DFT results

AlP2N3 [P-3m1] by rev-vdW-DF2 → formation energy -0.01 eV/atom
pyrite-type SiN₂, +2.4% equibiaxial strain in (001) by PET-OMAD-S+D3(BJ) (machine-learned potential) → energy relative to the unstrained cell 20.21 meV/atom, mean in-plane stress, positive in tension 17.49 GPa
LuLiSn2 [P4/nmm], on the lattice of LuZnSn2 by MS-PBEl → density of states within about 0.2 eV of the Fermi level 0.498 states/eV per atom
U3O8 [P-62m] by HSE12s (remark: doubtful: it includes the strain energy of another functional's geometry) → energy relative to the Cmmm structure 74.55 meV/atom